Q: What does rev-vdW-DF2 give for CH3NCH2(a) → CH3NCH(a) + H(a) on Ti5Si3(0001)-Si/Ti (remark: the program warned about an electronic state)?
A: The C-H bond length in the transition state (breaking bond) is 1.68 Å, the imaginary frequency of the transition state (magnitude, rigid slab) is 784 cm⁻¹, the q_Bader(ads) at the TS is -1.51 e and the E_ZPE(TS) − E_ZPE(IS) is -0.12 eV.